First-principles data

DFT (r2SCAN) predicts that ZrMoN$_2$ (Pmmn, orthorhombic) has a formation enthalpy of -1.09 eV per atom.
hybrid DFT (HSE06) gives Hf$_5$TiIn$_2$ (C222, orthorhombic) a formation enthalpy of -0.14 eV per atom.
DFT (r2SCAN) gives Li$_3$Ti$_3$Ir$_3$SnSi$_2$ (Imm2, orthorhombic) a density of 9.087 g/cm^3, a mean nearest-neighbour distance of 2.550 angstrom, a lattice parameter along the a axis of 4.276 angstrom, a lattice constant b of 12.85 angstrom, a lattice parameter c of 6.093 angstrom and a mean interatomic distance between tin and its 8 nearest neighbouring atoms of 2.707 angstrom.
SevenNet-0 (machine-learned potential) predicts that LaNiAuGa (R3m, rhombohedral) has a compression modulus of 95 GPa.
hybrid DFT (HSE06) gives InRuIrSn (Imm2, orthorhombic) a calculated energy band gap of 0.00 eV.
DFT (r2SCAN) predicts that Mg$_3$ZnSi$_2$O$_8$ (R-3m, rhombohedral) (lattice fixed to that of Mg$_3$ZnGe$_2$O$_8$) (remark: without LO-TO splitting) has a highest optical phonon frequency at Γ of 774 cm^-1.
DFT (PBEsol) gives Na$_2$K$_3$Br$_5$ (C2/m, monoclinic) a static dielectric constant ε$_0$ of 6.4.
optPBE-vdW predicts that ZrTiPd (P4/nmm) (-0.8% biaxial strain in the (001) plane) has an average volume per atom of 18.2 Å3/atom.
DFT (r2SCAN) gives Hf$_2$N$_2$S (P-3m1, trigonal) a total-energy difference E − E_P63/mmc of 15.17 meV per atom.
DFT (r2SCAN) gives rubidium iodate (R3m, rhombohedral) (lattice fixed to that of KIO$_3$) an ε$_∞$ (isotropic average) of 3.556, a static refractive index n(0) averaged over directions of 1.886 and a birefringence Δn (n$_e$ − n$_o$) of -0.143.
SevenNet-0 (machine-learned potential) predicts that Hf$_2$CN$_4$ (P-3m1, trigonal) has a formation enthalpy of -1.20 eV per atom.
DFT (PBEsol) predicts that ScZrTi$_2$P$_2$ (I4mm, tetragonal) has a C$_{33}$ of 298.5 GPa, a C$_{44}$ of 96.43 GPa, a Poisson's ratio ν$_H$ in the Hill approximation of 0.248, an aggregate compressional wave velocity V$_P$ of 7.126 km s⁻¹, a polycrystalline transverse sound velocity of 4.127 km s⁻¹ and a Debye temperature from elastic constants of 541.2 K.
MVS predicts that IrAgCu$_2$ (P4/mmm, tetragonal) (at 5 GPa) has a density of states within about 0.2 eV of the Fermi energy of 0.806 states/eV per atom and an avg. Fermi velocity v$_F$ of 3.768 10⁵ m/s.
r2SCAN+D3(BJ) predicts that LaIrH$_6$ (R-3m, rhombohedral) ((11-20)-plane biaxial strain: +1.2%) has a total energy per atom referenced to zero strain of 1.288 meV per atom and a mean in-plane normal stress in the tension-positive convention of 1.847 GPa.
DFT (r2SCAN) predicts that BaPbNb$_2$N$_2$O$_4$ (I4mm, tetragonal) has a harmonic average of the effective mass of holes over crystal directions of 0.679 m0 and a highest Γ-point phonon frequency of the simulation cell of 923.2 cm^-1.
HISS predicts that K$_3$Ta$_2$BiO$_9$ (P-3m1, trigonal) (+2.25% biaxial strain parallel to (0001), zero out-of-plane strain) (remark: without LO-TO splitting) has a highest optical phonon frequency at Γ of 866 cm^-1.
PBEsol+D3 predicts that BaAsH (P2$_1$/m, monoclinic) (remark: doubtful: the gap is so narrow that the bands may be inverted) has an average electron effective mass of 0.36 m0.
DFT (PBEsol) gives Sc$_2$TiS$_4$ (Cmmm, orthorhombic) a bulk resistivity at room temperature of 47.9 uOhm cm.
PBE0-1/3 predicts that Cs3Ga3Sb2AsH3 (R3) has a compression modulus of 30 GPa.
PET-OMat-S (machine-learned potential) gives CoBiS (Pmn2$_1$, orthorhombic) a polycrystalline shear modulus in the Voigt-Reuss-Hill approximation of 56.34 GPa, an E$_{VRH}$ of 143.0 GPa, a Poisson's ratio ν$_H$ in the Hill approximation of 0.269, an aggregate compressional wave velocity V$_P$ of 4.445 km s⁻¹, a polycrystalline transverse sound velocity of 2.497 km s⁻¹ and a Debye temperature from elastic constants of 313.5 K.
hybrid DFT (HSE06) predicts that Ge$_2$SO$_3$ (Cm, monoclinic) has a calculated energy band gap of 2.02 eV.
DFT (r2SCAN) predicts that Cd2Sc3InO8 (R-3m) (-1.2% biaxial strain in the (0001) plane) has an average volume per atom of 13.1 Å3/atom.
PET-OMAD-S (machine-learned potential) predicts that K2Tl3InCl6 (C2) has an average volume per atom of 31.1 Å3/atom.
DFT (r2SCAN) predicts that B$_2$NAs (P-4m2, tetragonal) (-1.6% uniaxial strain parallel to [001]) (remark: without LO-TO splitting) has a highest optical phonon frequency at Γ of 867 cm^-1.